Computed values

crystal & symmetry & system & theory & remark & result \\
\hline
CaAl2O4 & P21/m & interstitial Al & r2SCAN with HSE06 band edges & - & zero-phonon line for electron capture in charge state +3 3.72 eV; Franck–Condon shift for electron capture at charge +3 1.69 eV; average vibrational quantum for electron capture by a centre of charge +3 63 meV; Huang–Rhys factor S (lower bound, electron capture, q = +3) 26.8; classical barrier for nonradiative electron capture in the +3 charge state 0.61 eV; luminescence peak if a centre of charge +3 captures an electron radiatively 2.03 eV \\
elpasolite Cl6Cs2ErNa & - & vacancy on the Er sublattice (V_Er), defect formation energy minimized over growth conditions & r2SCAN+rVV10 with HSE06 band edges & further charges may be stable & defect formation energy with E_F halfway between the VBM and CBM 1.52 eV \\
Cd3O5Si & P4/nmm, #129 & P atom occupying a Si lattice site (P_Si) & DFT-HSE06 & - & (+1/0) donor level above the valence band 2.50 eV; (+1/0) donor level below the conduction band 0.02 eV \\
wurtzite BeTe & - & (21-30) surface plane, top layer BeTe, then BeTe, from the bulk band edges & DFT-r2SCAN & - & electron affinity χ 2.71 eV \\
MgP2Si & Pna21, #33 & interstitial H (H_i) & r2SCAN with HSE06 band edges & - & (+1/−1) transition level above the valence band 1.59 eV; (+1/−1) transition level below the conduction band 0.95 eV \\
RbZn4(BO3)3 & P2/c & neutral Zn vacancy, site 4g at 0.49 0.15 0.12, Zn-rich & DFT-r2SCAN & - & unrelaxed formation energy E_f 6.74 eV; change in net magnetic moment 2 μB \\
FeNiP & P-62m, #189 & (10-10) surface plane, top layer Fe, then P & DFT-r2SCAN & - & shift of the outer Fe atoms toward the vacuum, relative to the slab midplane -0.22 Å \\
CaO8TeZr2 & Cmmm, #65 & Nb atom occupying a Zr lattice site (Nb_Zr) & DFT-HSE06 & - & (+1/−1) transition level above the valence band 2.98 eV; (+1/−1) transition level below the conduction band 0.96 eV \\
YZnAsO & P4/nmm & As vacancy & r2SCAN with HSE06 band edges & further charges may be stable & no. of unpaired electrons for defect charge +1 0.00; no. of unpaired electrons for defect charge -1 0.00; no. of unpaired electrons for defect charge -2 1; no. of unpaired electrons for defect charge -3 0.00 \\
Ti5Ga3 & P63/mcm & (10-10) surface, ending in TiGa over Ti and, on the other side, ending in Ti over Ti and Ga & DFT-r2SCAN & - & average surface energy 2.02 J/m^2; directionally averaged mean tensile surface stress f 1.4 N/m \\
As3Be2PSi2 & C2, #5 & vacancy on the P sublattice (V_P), defect formation energy minimized over growth conditions & r2SCAN with HSE06 band edges & - & formation energy E_f of the defect with charge +1 for a Fermi level at the top of the valence band 1.69 eV; formation energy E_f of the defect with charge 0 for a Fermi level at the top of the valence band 2.63 eV; formation energy E_f of the defect with charge -1 for a Fermi level at the top of the valence band 4.13 eV \\
I6Li2Tc & R-3, #148 & - & r2SCAN+rVV10 & - & computed monolayer band gap 1.34 eV; computed monolayer direct band gap 1.35 eV; computed monolayer bandgap with SOC 0.98 eV \\